hexagonal Ti6GaGe (P-6m2), (0001) slab | RPBE (remark: on the Ti3Ga side of (0001), O next to Ti, H to Ga and Ti) | barrier to splitting adsorbed H2O in RPBE: 0.20 eV | transition-state energy for splitting H2O in RPBE: -0.28 eV | energy of H2O's fragments side by side in RPBE: -2.02 eV
tetragonal ZrCu4Si2 (P42/mnm), (2 1 1) slab | RPBE (remark: on (211), nearest to Si and Zr) | barrier to splitting adsorbed H2O in RPBE: 0.61 eV | transition-state energy for splitting H2O in RPBE: -0.05 eV | energy of H2O's fragments side by side in RPBE: -0.82 eV
cubic Cu2HfSn (Fm-3m), (1 1 0) slab | RPBE (remark: on (110), O next to Hf, H to Cu and Hf) | barrier to splitting adsorbed H2O in RPBE: 0.50 eV | transition-state energy for splitting H2O in RPBE: -0.135 eV | energy of H2O's fragments side by side in RPBE: -1.74 eV
monoclinic Y2O2(O2) (C2/m), (1 1 -1) slab | RPBE (remark: on (11−1), O next to Y, H to O and Y) | barrier to splitting adsorbed H2O in RPBE: 0.20 eV | transition-state energy for splitting H2O in RPBE: -0.33 eV
B2 YZn (Pm-3m), (110) surface | RPBE (remark: on (110), O nearest to Y, H to Zn) | barrier to splitting adsorbed H2O in RPBE: 0.28 eV | transition-state energy for splitting H2O in RPBE: -0.29 eV
orthorhombic ScCoGe (Pnma), (1 0 1) slab | RPBE (remark: on (101), O next to Sc, H to Co and Sc) | barrier to splitting adsorbed H2O in RPBE: 0.23 eV | transition-state energy for splitting H2O in RPBE: -0.446 eV
ScZrN2 (P4/mmm), (110) surface | RPBE (remark: on (110), O next to Zr, H to N and Zr) | barrier to splitting adsorbed H2O in RPBE: 0.17 eV | transition-state energy for splitting H2O in RPBE: -0.14 eV
tetragonal TaIr3Al2 (P4/mmm), (0 0 1) slab | RPBE (remark: on the second side of (001), O next to Al, H to Al and Ir) | barrier to splitting adsorbed H2O in RPBE: 0.33 eV | transition-state energy for splitting H2O in RPBE: -0.14 eV